Simulation summary

As1 Te3 Y4(100) surface in No. 139, slab thickness = 15.0 Å
functional: HSE06 hybrid DFT
remark: doubtful: it includes the strain energy of another functional's geometry
surface energy per unit area: 0.4 J m⁻²

Hf3 Mn2 Zr1 in No. 123, neutral Hf vacancy defect (VHf) (14-fold site), 24-site supercell
functional: GGA-PBEsol
average outward movement of the atoms coordinating the defect site: -0.008 angstrom
largest host-atom relaxation distance: 0.192 angstrom